HfN3NbZr [Fmm2] was studied in rSCAN, where its density of states within about 0.4 eV of the Fermi level equals 0.368 states/eV per atom.

Mn2P [P-62m] was studied in DFT (PBEsol), where its density of states within about 0.4 eV of the Fermi level equals 0.901 states/eV per atom, its spin polarisation near the Fermi level equals 26.22 % and its largest spin moment on one atom equals 2.681 μB. Measurements on Mn2P (P-62m) find an ordered moment of 1.68 μB (hexagonal, for Mn, 4.2 K, Mn II site).

ordered Si1.5Ge0.5C [Pm] was studied in DFT (PBE), where its density of states within about 0.4 eV of the Fermi level equals 0.107 states/eV per atom and its energy of mixing from SiGe and SiC in the Pm structure equals 17.31 meV/atom.

ordered CuS0.5Se0.5 [P3m1] was studied in r2SCAN meta-GGA, where its density of states within about 0.4 eV of the Fermi level equals 0.338 states/eV per atom.

Within r2SCAN meta-GGA, a neutral missing carbon atom in CGe2Si3 [P3m1] (24-atom supercell) is found to have a density of states within about 0.4 eV of the Fermi level of 0.171 states/eV per atom.

Within DFT-LDA, LaYBi2Se4 [P4/mmm] (remark: doubtful) is found to have a density of states within about 0.4 eV of the Fermi level of 0.583 states/eV per atom.

Within r2SCAN meta-GGA, a neutral In vacancy in InGaP2 [R-3m] (28-atom cell) is found to have a density of states within about 0.4 eV of the Fermi level of 0.502 states/eV per atom.

Within DFT-LDA, neutral antisite nickel on the silicon sublattice in CoNi3Si8 [Pm-3m] (24-atom supercell) is found to have a density of states within about 0.4 eV of the Fermi level of 0.318 states/eV per atom.

Within r2SCAN meta-GGA, a neutral missing tin atom in BiSn [Imm2] (biaxially strained by +2.4% in the (100) plane, cell of 32 atoms) is found to have a density of states within about 0.4 eV of the Fermi level of 0.515 states/eV per atom.

Within DFT (PBE), lead at the aluminum position (next to 4 Pt) in Al8CuPt3 [Cmmm] (site fraction 1/16) is found to have a density of states within about 0.4 eV of the Fermi level of 0.370 states/eV per atom.

Within DFT (PBE), germanium at the aluminum position in D0c AlPt3 (site fraction 1/8) is found to have a density of states within about 0.4 eV of the Fermi level of 0.504 states/eV per atom.

Copper at the nickel position in B2CNi2Y [I4/mmm] (10% Cu substitution) was studied in DFT (PBEsol), where its density of states within about 0.4 eV of the Fermi level equals 0.416 states/eV per atom.